First-principles data

- clean Si(111)-2×2 with adatoms, band of the bend of SiH bonded to four Si (2 modes per cell) at the reacting site after the step SiH3CH3(g) → SiH2CH3* + H* (at an adatom and the nearest rest atom (bare Si and bare Si)), 1.5 nm² cell: rev-vdW-DF2 (remark: not checked against measurements; the product may have lower forms) out-of-plane IR intensity per cell 0.0 km/mol